Calculated properties

Q: What does r2SCAN with HSE06 band edges give for Mg_Y in double perovskite Ba2YSbO6?
A: The E(0/−) - E_VBM is 0.84 eV and the E_CBM - E(0/−) is 4.89 eV.

Q: What does r2SCAN with HSE06 band edges give for O_As in SrZnAsF (P4/nmm, No. 129) (remark: further charges may be stable)?
A: The E(+/−) - E_VBM is 0.99 eV and the E_CBM - E(+/−) is 0.52 eV.

Q: What does r2SCAN with HSE06 band edges give for N_O in SrTiSiO5 (C2/c, No. 15) (8f site at (0.19, 0.43, 0.9)) (remark: further charges may be stable)?
A: The E(3+/2+) - E_VBM is 1.03 eV, the E_CBM - E(3+/2+) is 3.49 eV, the E(2+/−) - E_VBM is 2.19 eV and the E_CBM - E(2+/−) is 2.33 eV.

Q: What does HSE06 hybrid DFT give for N_O in X1-Lu2SiO5 (4e Wyckoff site, (x, y, z) = (0.29, 0.06, 0.3))?
A: The E(+/0) - E_VBM is 1.25 eV, the E_CBM - E(+/0) is 5.10 eV, the E(0/−) - E_VBM is 2.22 eV and the E_CBM - E(0/−) is 4.13 eV.